DFT results

| Crystal | System | Method | Remark | Result |
|---|---|---|---|---|
| amorphous HfO₂ with 6.7 OH/nm² | reaction O-[C2H6ClSi]* + Hf(NMe2)4 → O-Hf(NMe2)3* + [C2H6ClSi]NMe2 (Hf(NMe2)4 = tetrakis(dimethylamido)hafnium) at a full inhibitor layer of dichlorodimethylsilane (bound by SiMe2Cl2 + H* → SiC2H6Cl* + HCl; 3.3 per nm²), less one molecule per cell,, at a gas pressure of 10 Pa, in a 1.19 nm² simulation cell | transition-state theory on r²SCAN+rVV10 | not checked against measurements; an unconfirmed saddle; one patch of a glass that a learned potential made; with estimated vibrations | log10 of the forward prefactor in s⁻¹ at 250 °C, with the adsorbed state as the initial state 8.7; log10 of the forward rate constant from the adsorbed state (s⁻¹) at 250 °C -7.9 |
| pristine W(110) | reaction Hf(NMe2)4 → Hf(NMe2)3* + NMe2* (Hf(NMe2)4 = tetrakis(dimethylamido)hafnium) at a full inhibitor layer of pinacolborane (bound by HBpin → BC6H12O2* + ½ H2; 2.7 per nm²), at a gas pressure of 10 Pa, in a 1.48 nm² simulation cell | transition-state theory on r²SCAN+rVV10 | not checked against measurements; from a constrained structure, not a true saddle; the inhibitors move aside, over an unknown barrier; with estimated vibrations | log10 of the forward prefactor in s⁻¹ at 250 °C, with the adsorbed state as the initial state 8.2; log10 of the forward rate constant from the adsorbed state (s⁻¹) at 250 °C -36.2 |
| amorphous SiO₂ with 4.1 OH/nm² | reaction O-[C10H23Si]* + MoO2Cl2 → O-MoOCl2(O[C10H23Si])* at a full inhibitor layer of (dimethylamino)dimethyl(octyl)silane (bound by SiMe2(nOct)(NMe2) + H* → SiC10H23* + C2H7N; 2.8 per nm²), less one molecule per cell,, at a gas pressure of 10 Pa, in a 1.45 nm² simulation cell | transition-state theory on r²SCAN+rVV10 | not checked against measurements; one patch of a glass that a learned potential made; the reference layer relaxed to a lower form; the slab has a lower form; with estimated vibrations | log10 of the forward prefactor in s⁻¹ at 400 °C, with the adsorbed state as the initial state 13.2; log10 of the forward rate constant from the adsorbed state (s⁻¹) at 400 °C 0.0 |
| amorphous Al₂O₃ with 7.2 OH/nm² | reaction [C6H5N]H* + InCp → [C6H5N]In* + CpH (InCp = (cyclopentadienyl)indium) at a full inhibitor layer of aniline (bound by aniline + OH* → C6H6N* + H2O; 4.5 per nm²), at a gas pressure of 10 Pa, in a 1.11 nm² simulation cell | transition-state theory on r²SCAN+rVV10 | not checked against measurements; from a constrained structure, not a true saddle; one patch of a glass that a learned potential made; the slab has a lower form; with estimated vibrations | log10 of the forward prefactor in s⁻¹ at 250 °C, with the adsorbed state as the initial state 12.5; log10 of the forward rate constant from the adsorbed state (s⁻¹) at 250 °C -22.4 |
| pristine Ru(0001) | reaction [C4H9S]* + Ta(NtBu)(NMe2)3 → NMe2* + [C4H9S]Ta(NtBu)(NMe2)2 (Ta(NtBu)(NMe2)3 = (tert-butylimido)tris(dimethylamido)tantalum) at a full inhibitor layer of butanethiol (bound by BuSH → C4H9S* + ½ H2; 5.7 per nm²), at a gas pressure of 10 Pa, in a 1.57 nm² simulation cell | transition-state theory on r²SCAN+rVV10 | not checked against measurements; a surface atom is drawn up, over an unknown barrier; from a constrained structure, not a true saddle; with estimated vibrations | log10 of the forward prefactor in s⁻¹ at 250 °C, with the adsorbed state as the initial state 9.3; log10 of the forward rate constant from the adsorbed state (s⁻¹) at 250 °C -75.5 |
| pristine Cu(111) | reaction [C7H7N]H* + Ru(EtCp)2 → [C7H7N]Ru(EtCp)* + EtCpH (Ru(EtCp)2 = bis(ethylcyclopentadienyl)ruthenium) at a full inhibitor layer of p-toluidine (bound by toluidine → C7H8N* + ½ H2; 4.0 per nm²), less one molecule per cell,, at a gas pressure of 10 Pa, in a 1.48 nm² simulation cell | transition-state theory on r²SCAN+rVV10 | not checked against measurements; a lower path may exist; a spectator ligand has slipped on or left its metal; with estimated vibrations | log10 of the forward prefactor in s⁻¹ at 250 °C, with the adsorbed state as the initial state 13.9; log10 of the forward rate constant from the adsorbed state (s⁻¹) at 250 °C -8.3 |
| bare Pt(111) | reaction Ru(tmm)(CO)3 → Ru(tmm)(CO)2* + CO* (Ru(tmm)(CO)3 = tricarbonyl(trimethylenemethane)ruthenium) at a full inhibitor layer of butylphosphonic acid (bound by BuPO3H2 → PC4H10O3* + ½ H2; 4.8 per nm²), less one molecule per cell,, 1.67 nm² cell, gas at 10 Pa | transition-state theory on r²SCAN+rVV10 | not checked against measurements; from a constrained structure, not a true saddle; the reference layer relaxed to a lower form; the top may be a constrained point on the way into the layer; with estimated vibrations | log10 of the forward prefactor in s⁻¹ at 250 °C, with the adsorbed state as the initial state 12.1; log10 of the forward rate constant from the adsorbed state (s⁻¹) at 250 °C -3.9 |
| pristine Mo(110) | reaction [C5H14NSi]* + Si(OH)(OtBu)3 → OH* + [C5H14NSi]Si(OtBu)3* (Si(OH)(OtBu)3 = tris(tert-butoxy)(hydroxy)silane) at a full inhibitor layer of (dimethylamino)trimethylsilane (bound by SiMe3(NMe2) → SiC5H14N* + ½ H2; 2.0 per nm²), at a gas pressure of 10 Pa, in a 1.54 nm² simulation cell | transition-state theory on r²SCAN+rVV10 | not checked against measurements; from a constrained structure, not a true saddle; with estimated vibrations | log10 of the forward prefactor in s⁻¹ at 250 °C, with the adsorbed state as the initial state 12.2; log10 of the forward rate constant from the adsorbed state (s⁻¹) at 250 °C -23.2 |
| Ge(100)-(2×1), with one H on each dimer atom | reaction MoCl5 → MoCl4* + Cl*, 1.28 nm² cell, gas at 10 Pa | transition-state theory on r²SCAN+rVV10 | this method missed its lab check on sticking probabilities; a lower path may exist; an electron probably moves on adsorption; with estimated vibrations | log10 of the forward prefactor in s⁻¹ at 250 °C, with the adsorbed state as the initial state 13.1; log10 of the forward rate constant from the adsorbed state (s⁻¹) at 250 °C 2.9 |
| bare TiN(100) | reaction NiCp2 → C10H9Ni* + H* (by C-H scission, with the H going to the surface's N; NiCp2 = bis(cyclopentadienyl)nickel), 1.16 nm² cell, gas at 10 Pa | transition-state theory on r²SCAN+rVV10 | this method missed its lab check on sticking probabilities; a higher saddle may lie on the way; a lower path may exist; the adsorbed molecule has a nearly broken bond; with estimated vibrations | log10 of the forward prefactor in s⁻¹ at 250 °C, with the adsorbed state as the initial state 13.1; log10 of the forward rate constant from the adsorbed state (s⁻¹) at 250 °C -0.3 |
| amorphous MoO₃ with 4.1 OH/nm² (model of the native oxide on Mo) | reaction MoCp2H2 → MoH(C5H5)2* + H* (MoCp2H2 = bis(cyclopentadienyl)dihydridomolybdenum), at a gas pressure of 10 Pa, in a 1.46 nm² simulation cell | transition-state theory on r²SCAN+rVV10 | this method missed its lab check on sticking probabilities; one patch of a glass that a learned potential made; the path was followed in a higher electronic state | log10 of the forward prefactor in s⁻¹ at 250 °C, with the adsorbed state as the initial state 13.0; log10 of the forward rate constant from the adsorbed state (s⁻¹) at 250 °C 0.7; log10(k_−1/s⁻¹) for the reverse step at 250 °C 12.2; base-10 logarithm of the per-site forward rate in s⁻¹ at 250 °C, assuming no reverse reaction 0.7 |
| NH₂/NH-terminated amorphous Si₃N₄ (4.3 NH₂/nm², 4.3 NH/nm²) | reaction [C6H5O]* + MoCl5 → Cl* + [C6H5O]MoCl4 at a full inhibitor layer of phenol (bound by phenol → C6H5O* + H*; 1.7 per nm²), less one molecule per cell,, at a gas pressure of 10 Pa, in a 1.16 nm² simulation cell | transition-state theory on r²SCAN+rVV10 | not checked against measurements; from a constrained structure, not a true saddle; its edge-sharing tetrahedra may be unusually reactive; its electronic state is in doubt; one patch of a glass that a learned potential made; the slab has a lower form; with estimated vibrations | log10 of the forward prefactor in s⁻¹ at 400 °C, with the adsorbed state as the initial state 13.2; log10 of the forward rate constant from the adsorbed state (s⁻¹) at 400 °C -5.7 |